Compound; Space group; System; Functional; Remark; Result
NiZrP2; P4/nmm; B substituting for P (8-fold site), 1 in 16; LDA; -; density of states within about 0.4 eV of the Fermi level 0.592 states/eV per atom
CdZn2Se2Te; P3m1, #156; neutral zinc monovacancy (next to 1 Se and 3 Te), 24-atom supercell, elemental reference states; optB86b-vdW; doubtful: it includes the strain energy of another functional's geometry; defect formation energy 2.2 eV